First-principles data

Compound & System & Functional & Remark & lg(k/s⁻¹) for the reaction starting from the adsorbed state, 250 °C \\
\hline
amorphous Si3N4 with 4.3 NH2 and 4.3 NH per nm² & reaction Mo(CO)6 → MoC6O6(NH2)* (in which the surface's Si-N bond parts, with what it took from the surface in brackets) at a full inhibitor layer of methanesulfonic acid (bound by MeSO3H + NH2* → CH3SO3* + NH3; 3.4 per nm²), less one molecule per cell,, 1.16 nm² cell, gas at 10 Pa & transition-state theory on optB88-vdW//r²SCAN+rVV10 & not checked against measurements; its edge-sharing tetrahedra may be unusually reactive; one patch of a glass that a learned potential made; the slab has a lower form; with estimated vibrations & -8.6 \\
methylated a-SiO$_{2}$ (SiOCH model) with 2.8 Si-CH$_{3}$ and 1.4 OH per nm² & reaction O-H* + HfCl4 → O-HfCl3* + HCl at a full inhibitor layer of butylphosphonic acid (bound by BuPO3H2 + OH* → PC4H10O3* + H2O; 0.7 per nm²), lateral cell area 1.45 nm², under 10 Pa of gas & transition-state theory on HSE06-D3(BJ)//r²SCAN+rVV10 & not checked against measurements; one patch of a glass that a learned potential made; the slab may have a lower form; with estimated vibrations & -4.7 \\